DFT results

1. Ge at an W site in a-WSi2, mean over sites: r²SCAN (remark: not checked against measurements; a learned potential made the glass; other atoms move most in some hops; sites were chosen for an easy hop of the host's atom) barrier to hop into a neighbouring W vacancy 0.76 eV
2. Au on W's site in amorphous W36Si14N50, mean over sites: r²SCAN (remark: not checked against measurements; a learned potential made the glass; only 2 sites gave a value; sites were chosen for an easy hop of the host's atom) barrier to hop into a neighbouring W vacancy 1.00 eV
3. Mg at an W site in a-W39Si23N38, mean over sites: RPBE on r2SCAN geometries (remark: not checked against measurements; a learned potential made the glass; some hops don't start from their lowest state; some hops end in hardly any well; sites were chosen for an easy hop of the host's atom) barrier to hop into a neighbouring W vacancy 0.44 eV